First-principles data

| formula | space group | case | theory | result |
|---|---|---|---|---|
| Zr4V4SnGe3 | I4mm | - | DFT-PBEsol | electronic density of states near the Fermi level (within about 0.4 eV) 0.542 states/eV per atom; Hill shear modulus 58.30 GPa; polycrystalline Young's modulus (Hill) 155.2 GPa; Γ-point frequency of the computational cell's topmost phonon branch 306.6 cm^-1; ΔH_mix relative to ZrVSn (P4/nmm) and ZrVGe (P4/nmm) 20.30 meV per atom; Poisson's ratio (Voigt–Reuss–Hill average) 0.331 |
| Ta3W6Ti2Nb | Immm | - | PET-OMat-S (machine-learned potential) | Hill shear modulus 52.95 GPa; polycrystalline Young's modulus (Hill) 146.9 GPa; Poisson's ratio (Voigt–Reuss–Hill average) 0.387; polycrystalline longitudinal sound velocity 4.356 km s⁻¹; transverse wave speed cT in a polycrystalline solid 1.871 km s⁻¹; ΘD (elastic) 245.8 K |
| Au2B | P63/mmc | on the lattice of Pt2B | DFT-PBEsol | intrinsic resistivity at 300 K 10.7 μΩ·cm |
| SiNbC2 | I41/amd | - | DFT (LDA) | electronic density of states near the Fermi level (within about 0.2 eV) 0.414 states/eV per atom |